First-principles data

- cubic gallium antimonide, Mn$_{\mathrm{Ga}}$, substitution level 1/16: PBEsol maximum atom-resolved spin moment 3.775 μB
- K$_{2}$MnI$_{5}$ [I4mm, no. 107]: r2SCAN+rVV10 maximum atom-resolved spin moment 4.104 μB
- SrCuO2 [Cmcm], Co substituting for Cu, 1 in 8: HSE06 maximum atom-resolved spin moment 2.555 μB
- BaTiNiAs2 [I-4m2], (100) surface, 10.0 Å film: r2SCAN maximum atom-resolved spin moment 0.621 μB
- Sc$_{4}$N$_{2}$Se$_{3}$ [C2/m, no. 12], v$_{\mathrm{Sc}}^{×}$ (11-fold site), cell size N$_{atoms}$ = 27: PBEsol maximum atom-resolved spin moment 0.325 μB
- TlCdZrF7 [Cmcm], neutral F vacancy (site 4 of 4), 40-atom cell: r2SCAN (remark: doubtful: a label or description may not fit the structure that was computed) maximum atom-resolved spin moment 0.144 μB
- Sc$_{3}$IrO$_{6}$ [R$\bar{3}$, no. 148], v$_{\mathrm{Ir}}^{×}$ (site 1 of 2), cell size N$_{atoms}$ = 40: r2SCAN maximum atom-resolved spin moment 0.603 μB
- VOF (vanadium(III) oxyfluoride) [P4$_{1}$2$_{1}$2, no. 92], (001) face, 9.1-Å-thick slab: r2SCAN maximum atom-resolved spin moment 1.751 μB